Computed values

[HISS] regular Si atom (as a self-trapping site) near the interface of amorphous HfO2 on amorphous SiO2, 2.2 Å into the amorphous SiO2 from interface 1, at a site bonded to 4 O (remark: one site in one model; shallow levels aren't counted; a charge that is stable in HSE06 wasn't tried in r2SCAN): q(E_F = E_VBM), a-HfO₂ = 0.00 e, stable charge state at the CBM of amorphous HfO₂ = -2 e
[TASK] near-interfacial V_O in an amorphous HfO₂/Al₂O₃ bilayer, both layers amorphous, 0.1 Å into the amorphous Al2O3 from interface 1 (remark: one site in one model; shallow levels aren't counted; the defect moves or rebonds away from this site; a lower structure may be missing): q(E_F = E_VBM), a-HfO₂ = 2 e, stable charge state at the CBM of amorphous HfO₂ = -2 e